Calculated properties

Within HSE, PdFeOTe (Pmmn) (↑↑ spin arrangement) is found to have a calculated band gap of 0.00 eV. Within AM05, Ti₂Nb₂IrCu (P4/mmm) is found to have a calculated band gap of 0.00 eV. Within BEEF-vdW, YMoN3 (Ama2) is found to have a calculated band gap of 1.02 eV. Mn₃AlTe₆ (Pm) (at a pressure of 1.5 GPa) was studied in v2-sregTM, where its calculated band gap equals 0.00 eV. Hg₃ZnSTeSe₂ (Amm2) was studied in optB88-vdW, where its calculated band gap equals 0.00 eV. Within optB88-vdW, Rb₄BeAsP (R3m) is found to have a calculated band gap of 0.69 eV. orthorhombic distrontium silicide (Pnma) was studied in r²SCAN, where its calculated band gap equals 0.62 eV. Li2SrNb2O7 (I4/mmm) (+0.5% biaxial strain in the (001) plane) was studied in GW (G0W0@PBE), where its calculated band gap equals 3.00 eV. Mg2Al2MnS6 (C2/m) was studied in GGA-PBEsol, where its calculated band gap equals 0.54 eV. Within r²SCAN, Hf₂N₂O (C2/m) is found to have a calculated band gap of 2.42 eV. C₁₀H₁₀O₄S₂ (P1̄) was studied in TPSSh, where its calculated band gap equals 3.73 eV. Within PBEsol+D3, Sr₂SiGeH₁₂ (R3̄m) (biaxial ε∥ = +2.4%, (0001) plane) is found to have a calculated band gap of 0.75 eV.